DFT results

OH-terminated SiO2(101) (α-cristobalite, single silanols, 4.9 OH nm⁻²), etch step (*O)2HfF2 + HF(g) + H2O(g) → (*O)HfF3 + *OH + H2O(g) (HF breaking the Hf-O back bond, with H2O as the proton's relay; once the site has reacted with 1 HF; Hf in place of the reacting Si atom; the site also has a dative bond to *OH), 1.63 nm² cell by r2SCAN+rVV10 -> zero-point correction to the co-adsorption energy of both molecules before reaction 0.16 eV, zero-point correction to the reaction energy (from the separated reactants to the separated products) 0.11 eV